Simulation summary

r2SCAN+rVV10 run on Y2SnSe4 (Pmm2) finished: volume per atom = 28.8 Å3/atom
r²SCAN run on Cr2TiGeSe6 (Fdd2) finished: volume per atom = 22.0 Å3/atom
r2SCAN+rVV10 run on InSbO3 (P21/c) finished: volume per atom = 14.1 Å3/atom
r²SCAN run on ZrSi2N4 (R-3m) finished: volume per atom = 11.3 Å3/atom
r2SCAN+rVV10 run on Ce2Co3P2N2 (I4mm) finished: volume per atom = 13.3 Å3/atom
r2SCAN+rVV10 run on Sb4Te3 (R-3m) finished: volume per atom = 32.2 Å3/atom
r²SCAN run on LuAl3O6 (P212121) finished: volume per atom = 9.5 Å3/atom
r²SCAN run on Zn3Be2O5 (P3) finished: volume per atom = 9.8 Å3/atom
r2SCAN+rVV10 run on La2PdS5 (Pnma) finished: volume per atom = 22.4 Å3/atom
r2SCAN+rVV10 run on ZrMo2O6 (P21/c) finished: volume per atom = 11.2 Å3/atom
r2SCAN+rVV10 run on Al5BiP4 (Pmm2) finished: volume per atom = 21.5 Å3/atom
r2SCAN+U run on MnRhZrO5 (P21/c) finished: volume per atom = 10.8 Å3/atom